DFT results

Within DFT (r2SCAN), LaLi3As2 in P-3m1 is found to have a harmonic heat capacity per volume at 298 K by r2SCAN of 1.92 MJ/(m³·K).